Computed values

* amorphous In-Ga oxide (In:Ga = 1:5), O atom (bonded to 3 Ga at 1.82 to 1.92 Å), defect-free, quenched sample 7: DFT-r2SCAN (remark: such values missed their lab check; a learned potential made the glass) ¹⁷O quadrupolar coupling constant C_Q 4.79 MHz, EFG asymmetry parameter η 0.67
* amorphous mixed oxide of indium, gallium and zinc in the atomic proportions 1:4:1, O atom (bonded to 3 Ga at 1.85 to 1.96 Å), sample 4, generated by quenching, no defect introduced: DFT-r2SCAN (remark: such values missed their lab check; a learned potential made the glass) ¹⁷O quadrupolar coupling constant C_Q 5.30 MHz, EFG asymmetry parameter η 0.22
* amorphous In-Ga oxide (In:Ga = 2:1), O atom (bonded to 3 In and 1 Ga at 1.89 to 2.65 Å), defect-free, quenched sample 8: HSE06 on r²SCAN geometries (remark: such values missed their lab check; a learned potential made the glass) ¹⁷O quadrupolar coupling constant C_Q 4.80 MHz
* amorphous GaZnO_x (Ga/Zn = 2/1), O atom (bonded to 1 Ga and 2 Zn at 1.84 to 1.97 Å), sample 8, generated by quenching, no defect introduced: DFT-r2SCAN (remark: such values missed their lab check; a learned potential made the glass) ¹⁷O quadrupolar coupling constant C_Q 3.58 MHz, EFG asymmetry parameter η 0.65
* amorphous InGaO_x (In/Ga = 1/2), O atom (neighbours Ga at 1.81 Å (which has 4 O), Ga at 1.95 Å (5 O), In at 2.22 Å (6 O); 2.66 Å from the defect) at an O vacancy (charge 0; the missing O was bonded to 1 In and 3 Ga; nearest metals Ga at 1.6 Å, Ga at 1.7 Å, Ga at 2.3 Å, In at 2.7 Å and Ga at 3.2 Å): LAK on r²SCAN geometries (remark: such values missed their lab check; a learned potential made the glass; the sign means little, as η is near 1) ¹⁷O quadrupolar coupling constant C_Q -3.95 MHz, EFG asymmetry parameter η 0.87
* amorphous mixed oxide of indium, gallium and zinc in the atomic proportions 3:2:1, O atom (bonded to 2 In and 2 Ga at 1.87 to 2.43 Å), sample 3, generated by quenching, no defect introduced: DFT-r2SCAN (remark: such values missed their lab check; a learned potential made the glass) ¹⁷O quadrupolar coupling constant C_Q 2.66 MHz, EFG asymmetry parameter η 0.62
* amorphous InZnO_x (In/Zn = 1/2), O atom (bonded to 4 Zn; 3.75 Å from the defect) at an O vacancy holding one H (charge +1; as H on metal; the missing O was bonded to 1 In and 3 Zn; nearest metals Zn at 1.7 Å, In at 1.9 Å, Zn at 2.2 Å, Zn at 2.7 Å and In at 3.3 Å): LAK on r²SCAN geometries (remark: such values missed their lab check; a learned potential made the glass) ¹⁷O quadrupolar coupling constant C_Q 1.78 MHz